DFT-PBEsol run on AlSb (F-43m, no. 216), Si atom occupying a Sb lattice site, charge -1 finished: direction-independent on-site spring constant k of silicon = 10.0 eV/Å²
DFT-PBEsol run on ZnInGaO4 (R3m, no. 160), Si atom occupying an In lattice site, ordered model, charge +1 (remark: its small supercell probably lowers the symmetry) finished: on-site force constant of Si along the softest direction = 15.9 eV/Å², on-site force constant of Si along the intermediate principal axis = 19.4 eV/Å², on-site IFC of Si (stiffest axis) = 19.5 eV/Å²
DFT-r2SCAN run on diamond-cubic Ge (Fd-3m, no. 227), substitutional Si dopant, neutral finished: direction-independent on-site spring constant k of silicon = 12.3 eV/Å²
DFT-PBEsol run on c-BP, Si at an interstitial site, neutral (remark: from a small supercell, whose images affect the defect strongly) finished: on-site force constant of Si along the softest direction = 8.3 eV/Å², on-site force constant of Si along the intermediate principal axis = 14.3 eV/Å², on-site IFC of Si (stiffest axis) = 30.1 eV/Å²